| crystal | case | method | remark | mean length of the stretching bonds [Å] |
|---|---|---|---|---|
| hydroxylated α-cristobalite SiO₂(101) (single silanols, 4.9 OH/nm²) | band of the C-C stretch of CH bonded to two C and Hf (the lower in wavenumber of 2 such; one mode per cell) at the reacting site after the step O-Hf(C5H5)(NMe2)(OH)* + H2O → O-Hf(C5H5)(OH)2* + HNMe2 (earlier: HfCp(NMe2)3 binds at O-H and loses NMe2 as HNMe2, then H2O replaces the grafted group's NMe2 with OH, releasing HNMe2), 1.6 nm² surface cell | rev-vdW-DF2 | the product may have lower forms | 1.422 |